According to r2SCAN+SOC, Nb4CoSi in #124 (r2SCAN structure) has a mean Fermi velocity vF of 2.37 ×10⁵ m/s. According to GGA-PBEsol, NiCo2S4 in Fd-3m (r2SCAN structure) has a mean Fermi velocity vF of 2.96 ×10⁵ m/s. According to r2SCAN meta-GGA, InBi in P4/nmm (r2SCAN structure) (remark: without dispersion, so weakly bound layers or chains may lie too far apart) has a mean Fermi velocity vF of 7.69 ×10⁵ m/s. According to r2SCAN meta-GGA, Sr3Au2 in #148 (r2SCAN structure) has a mean Fermi velocity vF of 3.78 ×10⁵ m/s. According to r2SCAN+SOC, HfOsSi in #189 (r2SCAN structure) has a mean Fermi velocity vF of 5.33 ×10⁵ m/s. At the GGA-PBEsol level, LiRhAl2 in Fm-3m (r2SCAN structure) shows a mean Fermi velocity vF of 8.76 ×10⁵ m/s. At the LAK level, L12 YPd3 (r2SCAN structure) shows a mean Fermi velocity vF of 7.92 ×10⁵ m/s. At the LAK level, rutile TaO2 in P42/mnm (r2SCAN structure) (remark: the lattice has imaginary phonons at 295 K in one or more functionals) shows a mean Fermi velocity vF of 6.31 ×10⁵ m/s. According to GGA-PBEsol, Sr2Au6Zn3 in R-3c (r2SCAN structure) has a mean Fermi velocity vF of 6.91 ×10⁵ m/s. According to GGA-PBEsol, Sr2Pt2Cd in #71 (r2SCAN structure, axes a < b < c) has a mean Fermi velocity vF of 6.88 ×10⁵ m/s. According to GGA-PBEsol, RuAl6 in #63 (r2SCAN structure, axes b < a < c) has a mean Fermi velocity vF of 5.44 ×10⁵ m/s. At the r2SCAN meta-GGA level, LaPdGa6 in #123 (r2SCAN structure) shows a mean Fermi velocity vF of 8.03 ×10⁵ m/s. According to HSE06 hybrid DFT, B82-Zr2Al (r2SCAN structure) has a mean Fermi velocity vF of 4.49 ×10⁵ m/s. According to r2SCAN+SOC, CaRu2P2 in #139 (r2SCAN structure) has a mean Fermi velocity vF of 6.68 ×10⁵ m/s. At the LAK level, LaOs2Si2 in #139 (r2SCAN structure) shows a mean Fermi velocity vF of 5.88 ×10⁵ m/s. According to r2SCAN meta-GGA, ScCuSi in #62 (r2SCAN structure, axes b < a < c) has a mean Fermi velocity vF of 3.16 ×10⁵ m/s.